Computed values

1. interstitial H near the interface of HfO2 on Si(001), 0.5 Å into the Si from interface 2, the lower (001) face of Si against HfO2, bonded to 1 O at charge +1, bonded to 2 Hf at charge -1: HSE (remark: one site in one model; its depth differs with its charge; this method missed its lab check) U_eff (q = 0) -2.85 eV
2. monoclinic HfO2(001) bearing 7.6 bridging OH per nm² (hydroxylated), reaction O-H* + SiH3(NiPr2) → O-SiH3* + HNiPr2 (first ligand exchange), computational cell spanning 1.06 nm^2: rev-vdW-DF2//r2SCAN+rVV10 (remark: not checked against measurements) energy of adsorption of the unreacted species (exothermic taken as negative) -0.86 eV, energy of the separated products relative to the separated reactants for the best site identified -0.87 eV
3. beta-gallium oxide (space group C2/m), point defect Bi_Ga, octahedral Ga site, neutral charge state, defect concentration 1 × 10²⁰ cm⁻³: PBEsol (partly with r2SCAN force constants) + T-matrix and Boltzmann transport (remark: the same calculation in r2SCAN missed its lab check; the longest shear waves are probably too slow) average inverse relaxation time for phonon-defect scattering at 1 THz (force-constant change ΔK only) 1.2 ns⁻¹
4. 2-atom manganese cluster supported on bare β-Si3N4(0001), most stable cluster geometry obtained, surface reaction not included: HSE06+D3(BJ)//r2SCAN+rVV10 (remark: the same calculation in r2SCAN+rVV10 missed its lab check; the flat form may be barely stable, or a saddle; the surface is metastable, as it has a lower form) −E_form per atom of the adsorbed cluster, relative to isolated adatoms (positive = stable) -0.62 eV, ΔE for detaching one adatom to infinite separation on the surface -1.24 eV, energy released per atom on forming the adsorbed cluster from free gas-phase atoms (positive if exothermic) 3.53 eV